GeSbTe in Pnna
functional: r²SCAN+rVV10
electron affinity of an isolated layer: 3.76 eV
vertical distance between the top and bottom atoms of a layer: 3.65 Å
basal spacing of the crystal: 6.31 Å
closest atomic contact between neighboring layers: 3.83 Å

palladium(II) iodate in Pbca
functional: r²SCAN+rVV10
electron affinity of an isolated layer: 4.48 eV
vertical distance between the top and bottom atoms of a layer: 6.09 Å
basal spacing of the crystal: 7.44 Å
closest atomic contact between neighboring layers: 2.71 Å

C14H14Cl2N4Pb in P2/c
functional: r²SCAN+rVV10
electron affinity of an isolated layer: 3.99 eV
vertical distance between the top and bottom atoms of a layer: 5.90 Å
basal spacing of the crystal: 6.37 Å
closest atomic contact between neighboring layers: 2.56 Å

PbSe6Br2 in C2/m
functional: r²SCAN+rVV10
electron affinity of an isolated layer: 4.34 eV
vertical distance between the top and bottom atoms of a layer: 4.15 Å
basal spacing of the crystal: 6.73 Å
closest atomic contact between neighboring layers: 3.61 Å

PtCr2O8 in C2/m
functional: r²SCAN+rVV10
electron affinity of an isolated layer: 6.99 eV
vertical distance between the top and bottom atoms of a layer: 5.79 Å
basal spacing of the crystal: 5.97 Å
closest atomic contact between neighboring layers: 2.79 Å

lead(IV) fluoride in I4/mmm
functional: r²SCAN+rVV10
electron affinity of an isolated layer: 7.54 eV
vertical distance between the top and bottom atoms of a layer: 3.90 Å
single-layer strain on separation from the parent crystal: 0.9 %
basal spacing of the crystal: 3.86 Å
closest atomic contact between neighboring layers: 2.85 Å

bismuth magnesium fluoride (Bi2MgF12) in P-1
functional: r²SCAN+rVV10
electron affinity of an isolated layer: 7.55 eV
vertical distance between the top and bottom atoms of a layer: 7.62 Å
basal spacing of the crystal: 8.17 Å
closest atomic contact between neighboring layers: 2.75 Å

ordered Ta0.5Nb0.5S2 in Pm
functional: r²SCAN+rVV10
electron affinity of an isolated layer: 5.96 eV
vertical distance between the top and bottom atoms of a layer: 3.14 Å
single-layer strain on separation from the parent crystal: 0.0 %
basal spacing of the crystal: 6.15 Å
closest atomic contact between neighboring layers: 3.58 Å